Simulation summary

Ca2HoBiO6 in R3 | r2SCAN | density: 6.45 g/cm³
NaWO3(OH)·H2O in No. 4 | r2SCAN+rVV10 | density: 4.78 g/cm³ | cohesive energy: 4.83 eV/atom
CaMgC in P4/nmm | r2SCAN+rVV10 | density: 2.73 g/cm³ | cohesive energy: 3.74 eV/atom
LiCa3SnSb in No. 26 | r2SCAN | density: 3.55 g/cm³ | energy above competing phases: 45 meV/atom | cohesive energy: 3.17 eV/atom